- amorphous ternary oxide containing indium and zinc in a mole ratio of 1 to 2, In atom (bonded to 4 O and 1 H; to 5 O without the defect; 1.86 Å from the defect) at an O vacancy holding two H (charge 0; as two H on metals; the missing O was bonded to 2 In and 1 Zn; nearest metals Zn at 1.8 Å, In at 1.9 Å, In at 2.4 Å, In at 3.1 Å and Zn at 3.6 Å): HSE06 on r2SCAN geometries (remark: such values missed their lab check, which had only other elements; a learned potential made the glass) quadrupole coupling C_Q of ¹¹⁵In -100 MHz